formula, symmetry, case, method, remark, computed minimum direct band gap [eV], experimental value
In5Cl9, R-3c, -2.4% biaxial strain in the (0001) plane, LDA, "doubtful: the k-points may have missed a band edge, or a crossing of bands", 2.533, -
B4SbP3, "P-43m, #215", (110) in-plane biaxial strain of +3%, HSE06@PBE, -, 1.303, -
Sc3YLu2O9, "P3m1, #156", (0001) in-plane biaxial strain of -3%, AM05, -, 3.970, -
α-cristobalite GeO2, P41212, -, HSE06@PBE, -, 5.303, "GeO2 (rutile, P42/mnm): band gap = 4.68 eV"